First-principles data

Compound  System  Functional  Remark  IR band intensity per simulation cell (electric field along the surface normal) [km/mol]
β-Si3N4(10-10) with NH2 and NH coverages of 4.5 and 4.5 nm⁻²  band of the symmetric C-H stretch of CH3 bonded to N (the higher in wavenumber of 2 such; 3 modes per cell) at the reacting site after the step N-H* + Hf(NMe2)4 → N-Hf(NMe2)3* + HNMe2, slab model with a cell area of 1.3 nm²  r2SCAN+rVV10  not checked against measurements; the product may have lower forms  180